Computed values

Mo in Im-3m, randomly placed Mn atoms on Mo sites, 12.0 per 100 lattice sites, begun with parallel moments by r²SCAN on PBEsol geometries (remark: from only two cells; this functional tends to overestimate metals' moments) => g(E<sub>F</sub>), electronic density of states per atom at the Fermi level 0.60 states/(eV atom)